Calculated properties

Task: estimate the r²SCAN result for the complex formed by an O vacancy and Sr substituting for Hf in baddeleyite-type hafnium oxide (q = 0, 3-fold coordinated O site, host O–Hf bond lengths 2.04–2.14 Å).
Answer: mean Bader charge on the 2 O atoms in the higher-valued of 2 groups at 3.0 Å from the defect centre -1.32 e, Bader charge on a single Hf atom at 3.0 Å from the defect centre 2.59 e, Bader charge on a single O atom at 3.2 Å from the defect centre -1.37 e, average Bader charge of 2 O atoms 3.3 Å from the defect center -1.35 e, Bader charge on a single Hf atom at 3.8 Å from the defect centre 2.65 e and Bader charge on a single O atom at 4.0 Å from the defect centre -1.36 e